Computed values

| Formula | System | Method | Remark | Result |
|---|---|---|---|---|
| amorphous HfO2 on amorphous InGaZn4O7 | Hf atom (bonded to 7 O at 1.96 to 2.43 Å; 1.9 Å from the defect's centre; 4.8 Å into the amorphous HfO2 from the interface) at an O vacancy (charge +2; 3.7 Å into the amorphous HfO2 from the interface) in a stack | HSE06 ΔSCF | atoms' shifts narrowly missed their lab check; one small model of the interface; includes a wider rearrangement of the stack; atoms move off their sites; the defect has rebonded away from its first site; the frozen core made Hf's shifts 21% too large in test molecules | Hf 4f XPS peak shift toward higher binding energy from the average position inside the amorphous HfO2 before the defect is introduced 0.58 eV |
| monoclinic HfO2(001) on amorphous SiO2 | Hf atom (bonded to 6 O at 1.90 to 2.79 Å; 2.4 Å from the defect's centre; 0.9 Å into the monoclinic HfO2 from the interface) at an O vacancy (charge +2; 2.5 Å into the monoclinic HfO2 from the interface) in a stack | PBEsol ΔSCF on HSE06 geometries | atoms' shifts narrowly missed their lab check; one small model of the interface; the frozen core made Hf's shifts 21% too large in test molecules | ΔEB(Hf 4f) relative to the average inside defect-free monoclinic HfO2 0.67 eV; initial-state binding-energy shift ΔE_init of Hf 4f w.r.t. the interior average of pristine monoclinic-phase HfO2 0.51 eV; final-state component of the Hf 4f CLS vs. the mean line in the interior of pristine m-HfO2 0.16 eV |